DFT (r2SCAN) gives an O atom (bonded to 1 In and 3 Zn; 3.24 Å from the defect) at an O vacancy (charge 0; the missing O was bonded to 1 In and 3 Zn; nearest metals In at 1.9 Å, Zn at 2.0 Å, Zn at 2.3 Å, Zn at 2.4 Å and In at 2.9 Å) in a-InZnO (In:Zn = 1:1) (remark: not checked against measurements; a learned potential made the glass; it may ionize in a larger cell; with the core hole its sign may differ) an initial-state O 1s binding-energy shift (relative to its element's mean in the defect-free film) of 0.25 eV and an initial-state O 1s binding-energy shift (relative to the same atom without the defect) of 0.07 eV.
DFT (r2SCAN) gives an O atom (bonded to 3 Ga; 3.73 Å from the defect) at interstitial H (charge +1; as a hydroxyl; nearest metals Ga at 2.3 Å, Ga at 2.8 Å, Ga at 2.9 Å, Zn at 2.9 Å and Ga at 3.1 Å) in a-GaZnO (Ga:Zn = 5:1) (remark: not checked against measurements; a learned potential made the glass; without the cell's charged background, about 0.2 eV higher per unit of positive charge; with the core hole its sign may differ) an initial-state O 1s binding-energy shift (relative to its element's mean in the defect-free film) of 0.91 eV and an initial-state O 1s binding-energy shift (relative to the same atom without the defect) of 0.16 eV.
DFT (r2SCAN) predicts that an O atom (bonded to 1 In and 3 Zn; 3.13 Å from the defect) at an O vacancy (charge 0; the missing O was bonded to 3 In and 1 Zn; nearest metals Zn at 1.9 Å, In at 1.9 Å, In at 2.1 Å, In at 2.3 Å and Ga at 3.3 Å) in a-InGaZnO (In:Ga:Zn = 2:1:3) (remark: not checked against measurements; a learned potential made the glass; with the core hole its sign may differ) has an initial-state O 1s binding-energy shift (relative to its element's mean in the defect-free film) of -0.07 eV and an initial-state O 1s binding-energy shift (relative to the same atom without the defect) of 0.09 eV.
DFT (r2SCAN) gives an O atom (bonded to 1 In and 2 Ga; 3.44 Å from the defect) at an O vacancy holding one H (charge -1; as H on metal; the missing O was bonded to 1 In, 1 Ga and 1 Zn; nearest metals Zn at 1.7 Å, Ga at 1.9 Å, In at 2.6 Å, Ga at 3.0 Å and Ga at 3.4 Å) in amorphous In-Ga-Zn oxide (In:Ga:Zn = 1:2:1) (remark: not checked against measurements; a learned potential made the glass; it may ionize in a larger cell; metals trap two of the electrons, and in HSE06 such forms are almost never as stable as charge +1; without the cell's charged background, about 0.2 eV higher per unit of positive charge; with the core hole its sign may differ) an initial-state O 1s binding-energy shift (relative to its element's mean in the defect-free film) of 0.03 eV and an initial-state O 1s binding-energy shift (relative to the same atom without the defect) of 0.03 eV.
DFT (r2SCAN) predicts that an O atom (bonded to 3 Ga; 2.84 Å from the defect) at an O vacancy (charge +2; the missing O was bonded to 1 In and 2 Ga; nearest metals Ga at 2.1 Å, In at 2.3 Å, Ga at 2.4 Å, Ga at 3.0 Å and In at 3.5 Å) in a-InGaO (In:Ga = 1:1) (remark: not checked against measurements; a learned potential made the glass; without the cell's charged background, about 0.2 eV higher per unit of positive charge; with the core hole its sign may differ) has an initial-state O 1s binding-energy shift (relative to its element's mean in the defect-free film) of 0.20 eV and an initial-state O 1s binding-energy shift (relative to the same atom without the defect) of 0.04 eV.
DFT (r2SCAN) gives an O atom (bonded to 1 In and 3 Zn; 3.15 Å from the defect) at interstitial H (charge +1; as a hydroxyl; nearest metals Zn at 2.3 Å, Zn at 2.4 Å, In at 2.7 Å, Zn at 2.9 Å and Zn at 3.2 Å) in a-InZnO (In:Zn = 1:3) (remark: not checked against measurements; a learned potential made the glass; includes a lasting rearrangement of the glass; without the cell's charged background, about 0.2 eV higher per unit of positive charge; with the core hole its sign may differ) an initial-state O 1s binding-energy shift (relative to its element's mean in the defect-free film) of 0.33 eV and an initial-state O 1s binding-energy shift (relative to the same atom without the defect) of 0.05 eV.
DFT (r2SCAN) predicts that an O atom (bonded to 4 Zn; 2.20 Å from the defect) at interstitial H (charge -1; as a hydroxyl; nearest metals Zn at 2.2 Å, Zn at 2.3 Å, Zn at 2.4 Å, Zn at 2.4 Å and Zn at 2.5 Å) in a-InZnO (In:Zn = 1:5) (remark: not checked against measurements; a learned potential made the glass; metals trap two of the electrons, and in HSE06 such forms are almost never as stable as charge +1; includes a lasting rearrangement of the glass; without the cell's charged background, about 0.2 eV higher per unit of positive charge; with the core hole its sign may differ) has an initial-state O 1s binding-energy shift (relative to its element's mean in the defect-free film) of 0.06 eV and an initial-state O 1s binding-energy shift (relative to the same atom without the defect) of -0.53 eV.
DFT (r2SCAN) gives an O atom (bonded to 1 In, 1 Ga and 1 Zn; 3.47 Å from the defect) at an O vacancy (charge +2; the missing O was bonded to 2 In and 2 Ga; nearest metals In at 2.2 Å, Ga at 2.3 Å, Ga at 2.4 Å, In at 2.7 Å and Ga at 3.3 Å) in amorphous InGaZnO4 (remark: not checked against measurements; a learned potential made the glass; without the cell's charged background, about 0.2 eV higher per unit of positive charge; with the core hole its sign may differ) an initial-state O 1s binding-energy shift (relative to its element's mean in the defect-free film) of 0.21 eV and an initial-state O 1s binding-energy shift (relative to the same atom without the defect) of 0.25 eV.
DFT (r2SCAN) gives an O atom (bonded to 3 Ga; 3.65 Å from the defect) at an O vacancy holding one H (charge -1; as H on metal; the missing O was bonded to 3 Ga; nearest metals Ga at 1.7 Å, Ga at 1.8 Å, Ga at 2.2 Å, In at 3.2 Å and Ga at 3.4 Å) in a-InGaO (In:Ga = 1:5) (remark: not checked against measurements; a learned potential made the glass; metals trap two of the electrons, and in HSE06 such forms are almost never as stable as charge +1; without the cell's charged background, about 0.2 eV higher per unit of positive charge; with the core hole its sign may differ) an initial-state O 1s binding-energy shift (relative to its element's mean in the defect-free film) of -0.46 eV and an initial-state O 1s binding-energy shift (relative to the same atom without the defect) of 0.04 eV.
DFT (r2SCAN) gives an O atom (bonded to 2 Ga and 2 Zn; 3.29 Å from the defect) at an O vacancy (charge 0; the missing O was bonded to 2 Ga and 1 Zn; nearest metals Ga at 1.4 Å, Zn at 1.8 Å, Ga at 2.0 Å, Zn at 3.1 Å and Zn at 3.2 Å) in amorphous Ga-Zn oxide (Ga:Zn = 1:1) (remark: not checked against measurements; a learned potential made the glass; with the core hole its sign may differ) an initial-state O 1s binding-energy shift (relative to its element's mean in the defect-free film) of 0.38 eV and an initial-state O 1s binding-energy shift (relative to the same atom without the defect) of -0.11 eV.
DFT (r2SCAN) predicts that an O atom (bonded to 2 In and 2 Ga; 2.93 Å from the defect) at interstitial H (charge -1; as H on metal; nearest metals Ga at 1.5 Å, In at 2.3 Å, Ga at 3.4 Å, Ga at 3.7 Å and Zn at 3.8 Å) in a-InGaZnO (In:Ga:Zn = 3:2:1) (remark: not checked against measurements; a learned potential made the glass; usually not the lowest form at this charge; includes a lasting rearrangement of the glass; without the cell's charged background, about 0.2 eV higher per unit of positive charge; with the core hole its sign may differ) has an initial-state O 1s binding-energy shift (relative to its element's mean in the defect-free film) of 0.53 eV and an initial-state O 1s binding-energy shift (relative to the same atom without the defect) of 0.19 eV.
DFT (r2SCAN) predicts that an O atom (bonded to 3 In and 1 Zn; 3.46 Å from the defect) at an O vacancy (charge 0; the missing O was bonded to 1 In and 2 Ga; nearest metals Ga at 1.6 Å, In at 1.7 Å, Ga at 2.2 Å, Zn at 2.9 Å and In at 3.1 Å) in amorphous In-Ga-Zn oxide (In:Ga:Zn = 2:3:1) (remark: not checked against measurements; a learned potential made the glass; with the core hole its sign may differ) has an initial-state O 1s binding-energy shift (relative to its element's mean in the defect-free film) of -0.39 eV and an initial-state O 1s binding-energy shift (relative to the same atom without the defect) of 0.17 eV.
DFT (r2SCAN) gives an O atom (bonded to 3 In and 1 Zn; 3.42 Å from the defect) at an O vacancy (charge +2; the missing O was bonded to 2 In and 1 Ga; nearest metals Ga at 2.0 Å, In at 2.2 Å, In at 2.5 Å, Ga at 3.3 Å and Zn at 3.6 Å) in a-InGaZnO (In:Ga:Zn = 2:1:2) (remark: not checked against measurements; a learned potential made the glass; includes a lasting rearrangement of the glass; without the cell's charged background, about 0.2 eV higher per unit of positive charge; with the core hole its sign may differ) an initial-state O 1s binding-energy shift (relative to its element's mean in the defect-free film) of 0.43 eV and an initial-state O 1s binding-energy shift (relative to the same atom without the defect) of 0.30 eV.
DFT (r2SCAN) predicts that an O atom (neighbours Zn at 1.99 Å (which has 4 O), In at 2.09 Å (5 O), In at 2.14 Å (5 O), In at 2.21 Å (6 O)) in a-InZnO (In:Zn = 2:1) (defect-free quenched configuration #6) (remark: not checked against measurements; a learned potential made the glass) has an initial-state O 1s binding-energy shift (relative to its element's mean in the defect-free film) of -0.04 eV.
DFT (r2SCAN) predicts that an O atom (bonded to 2 In and 1 Ga; 3.30 Å from the defect) at an O vacancy holding one H (charge +1; as H on metal; the missing O was bonded to 2 In and 1 Ga; nearest metals Ga at 1.9 Å, In at 2.1 Å, In at 2.2 Å, In at 3.4 Å and In at 3.6 Å) in a-InGaO (In:Ga = 2:1) (remark: not checked against measurements; a learned potential made the glass; without the cell's charged background, about 0.2 eV higher per unit of positive charge; with the core hole its sign may differ) has an initial-state O 1s binding-energy shift (relative to its element's mean in the defect-free film) of -0.06 eV and an initial-state O 1s binding-energy shift (relative to the same atom without the defect) of 0.09 eV.
DFT (r2SCAN) predicts that an O atom (bonded to 1 In, 2 Ga and 1 Zn; 3.78 Å from the defect) at interstitial H (charge +1; as a hydroxyl; nearest metals Ga at 2.3 Å, Ga at 2.4 Å, Zn at 2.5 Å, Zn at 2.6 Å and Ga at 3.1 Å) in a-InGaZnO (In:Ga:Zn = 1:4:1) (remark: not checked against measurements; a learned potential made the glass; without the cell's charged background, about 0.2 eV higher per unit of positive charge; with the core hole its sign may differ) has an initial-state O 1s binding-energy shift (relative to its element's mean in the defect-free film) of 0.68 eV and an initial-state O 1s binding-energy shift (relative to the same atom without the defect) of 0.26 eV.